First-principles data

Formula  Symmetry  Case  Theory  Remark  Theoretical band gap [eV]  experiment
HfPd2In  No. 123  -1.5% uniaxial strain parallel to [100]  HSEsol  -  0.00  unstrained HfPd2In (Heusler, Fm-3m): band gap = 0 eV (a metal, no gap)
CaCdGa3  No. 119  -  HSE06  -  0.00  -
Ta2WN3  P3  -1.5% biaxial strain in the (0001) plane  PBEsol  -  0.00  -
SnMn2SeS2  No. 12  lattice parameters set to SnPt2SeS2 values  HSE06  -  0.00  -
pyrochlore Sc2Si2O7  Fd-3m  -  HSE03  -  5.36  -
L12 VCo3  -  biaxial ε∥ = +0.8%, (001) plane  PBEsol  -  0.00  -
ZrNbI6  No. 162  lattice parameters set to ZrVI6 values  LDA  doubtful: a missing or small moment may come from starting with too little spin, or none  0.00  -
Hg3Ga2O6  R-3c  -  HSE06  -  3.29  -